Simulation summary

compound & space group & case & theory & result \\
\hline
Cu2In6LaY & Amm2 & - & r²SCAN & density of states within about 0.2 eV of the Fermi energy 0.259 states/eV per atom \\
ZrOsGa & P-62m & - & PBEsol & calculated energy band gap 0.0 eV \\
N4TiZn2Zr & P2/m & - & HSE06 & density 6.418 g/cc; ⟨d_NN⟩ 2.143 angstrom; a 5.304 angstrom; length of lattice vector b 3.129 angstrom; c lattice constant 5.416 angstrom; ∠(a, c) of the conventional cell 110.2 ° \\
PbSe4Zn3 & P-43m & - & MACE-MPA-0 (machine-learned potential) & enthalpy of formation -0.5 eV per atom \\
LiNaO4SiSr & I-4 & -2% (001) biaxial strain & vdW-DF2 & elastic strain energy 4.292 meV/atom; average in-plane stress (tensile positive) -2.596 GPa \\
Rh2Ta & P-1 & - & HSE06 & calculated energy band gap 0.0 eV \\
Al2P2Sr & P6_3/mmc & using the SrAl2As2 cell parameters & HSE06 & calculated minimum direct band gap 1.520 eV \\
BeHgZn2S4 & R3m & - & HSE06 & calculated minimum direct band gap 2.007 eV \\